Calculated properties

r2SCAN+rVV10 run on C20H44Li2N4 [P-1] finished: principal EFG component V_zz at the Li site = 0.51 ×10²¹ V/m², η of the EFG at Li = 0.51, abs(C_Q) for Li = 0.489 MHz, frequency of the uppermost Li NQR line = 0.255 MHz
r²SCAN run on Sr2GaAl [P2_1/m, no. 11] finished: principal EFG component V_zz at the Ga site = -4.87 ×10²¹ V/m², η of the EFG at Ga = 0.07, abs(C_Q) for Ga = 20.1 MHz, frequency of the uppermost Ga NQR line = 10.1 MHz, principal EFG component V_zz at the Al site = -1.21 ×10²¹ V/m², η of the EFG at Al = 0.05
r2SCAN+U run on Sr2VO4 [P2_1/c, no. 14] finished: principal EFG component V_zz at the V site = -4.92 ×10²¹ V/m², η of the EFG at V = 0.07, abs(C_Q) for V = 6.18 MHz, frequency of the uppermost V NQR line = 1.32 MHz
r²SCAN run on Y2Fe2Al [P4/mbm, no. 127] finished: principal EFG component V_zz at the Y site = 2.58 ×10²¹ V/m², η of the EFG at Y = 0.22, principal EFG component V_zz at the Fe site = 1.54 ×10²¹ V/m², η of the EFG at Fe = 0.76, principal EFG component V_zz at the Al site = 1.87 ×10²¹ V/m², η of the EFG at Al = 0.00
r²SCAN run on HfRhPtCu [Pmmm, no. 47] finished: principal EFG component V_zz at the Cu site = -2.99 ×10²¹ V/m², η of the EFG at Cu = 0.09, abs(C_Q) for Cu = 15.9 MHz, frequency of the uppermost Cu NQR line = 7.96 MHz
r²SCAN run on CaCuScTeS2 [Cmcm, no. 63] finished: principal EFG component V_zz at the Te site = 10.9 ×10²¹ V/m², η of the EFG at Te = 0.14, principal EFG component V_zz at the S site = 2.85 ×10²¹ V/m², η of the EFG at S = 0.76, abs(C_Q) for S = 4.79 MHz, frequency of the uppermost S NQR line = 2.62 MHz
r2SCAN+rVV10 run on C3H8N4O2S [P2_1/c, no. 14] finished: principal EFG component V_zz at the S site = 21.1 ×10²¹ V/m², η of the EFG at S = 0.55, abs(C_Q) for S = 35.5 MHz, frequency of the uppermost S NQR line = 18.6 MHz
r²SCAN run on Ag5Ga2Sn2 [P-1] finished: principal EFG component V_zz at the Ga site = -5.00 ×10²¹ V/m², η of the EFG at Ga = 0.21, abs(C_Q) for Ga = 20.7 MHz, frequency of the uppermost Ga NQR line = 10.4 MHz, principal EFG component V_zz at the Sn site = -11.6 ×10²¹ V/m², η of the EFG at Sn = 0.18
r²SCAN run on Y2NiIrB2N2 [P-4m2, no. 115] finished: principal EFG component V_zz at the Y site = -6.53 ×10²¹ V/m², η of the EFG at Y = 0.20, principal EFG component V_zz at the Ni site = 4.59 ×10²¹ V/m², η of the EFG at Ni = 0.00, abs(C_Q) for Ni = 18.0 MHz, frequency of the uppermost Ni NQR line = 8.99 MHz
r²SCAN run on Sc2Cr4Al3C3 [C2/c, no. 15] finished: principal EFG component V_zz at the Sc site = -1.12 ×10²¹ V/m², η of the EFG at Sc = 0.57, abs(C_Q) for Sc = 5.96 MHz, frequency of the uppermost Sc NQR line = 1.23 MHz
r²SCAN run on UFe2Si2 [I4/mmm, no. 139] finished: principal EFG component V_zz at the Fe site = -1.84 ×10²¹ V/m², η of the EFG at Fe = 0.00, principal EFG component V_zz at the Si site = 1.78 ×10²¹ V/m², η of the EFG at Si = 0.00
r²SCAN run on Ba2MnNbS6 [Fm-3m, no. 225] finished: principal EFG component V_zz at the Ba site = 0.02 ×10²¹ V/m², principal EFG component V_zz at the S site = 6.72 ×10²¹ V/m², η of the EFG at S = 0.00, abs(C_Q) for S = 11.3 MHz, frequency of the uppermost S NQR line = 5.64 MHz